DFT results

| Formula | Space group | Theory | Remark | Formation energy [eV per atom] |
|---|---|---|---|---|
| CuCo3La2As4 | P-4m2 | r²SCAN+rVV10 | doubtful: it includes the strain energy of another functional's geometry | -0.79 |
| C16N8H48Br3Cl | P1 | PBEsol | - | -0.31 |